DFT results

Within r2SCAN+rVV10, TiTaFeCo [F-43m] is found to have a ΔH$_{f}$ of -0.2 eV atom⁻¹.
CH$_{4}$N$_{2}$Se [Pmc2$_{1}$] (+5.4% shear strain between [100] and [001]) was studied in DFT-LDA (remark: doubtful: the cell may not be fully relaxed), where its shearing stress (τ) equals 0.059 GPa.
BaCuSeF [P4/nmm] was studied in DFT (PBEsol), where its conduction-band effective mass equals 0.43 m_e.
Within r2SCAN meta-GGA, CaIn2CdCl6 [R3] is found to have a ΔH$_{f}$ of -1.6 eV atom⁻¹.